First-principles data

NaInHfF6 (P312) / DFT (PBEsol) / mass density 4.344 g/cm³ / average nearest-neighbor distance ⟨dNN⟩ 2.127 Å / unit-cell parameter a 5.877 Å / average nearest-neighbor distance at the 6-coordinate Hf site 2.011 Å
SiSb4Te7 (P-3m1), +2.4% biaxial strain in the (0001) plane / r2SCAN+rVV10 / strain energy 8.534 meV per atom / ⟨σ∥⟩ (tension positive) 1.774 GPa
NiMoO4 (Cmcm), spins up-up-down-down / DFT (PBEsol) / magnetization M 0.0 μB/atom
Mn7Pd9 (I4/mmm) / HISS / magnetization M 0.3 μB/atom
Hf2RuGe2 (P4/mbm) / HSE12 / mean atomic volume 17 A^3/atom
CaSn2Te3 (P-3m1), +2% biaxial strain in the (0001) plane, other dimensions held / GLLB-SC / CBM effective mass 0.20 m_e
Ti2CoCu (I4/mmm) / r2SCAN meta-GGA (remark: doubtful) / lowest zone-center optical phonon frequency (negative if imaginary) 127.0 cm⁻¹
MoReSe4 (P-6m2) / PBEsol+SOC / calculated band gap Eg 0.0 eV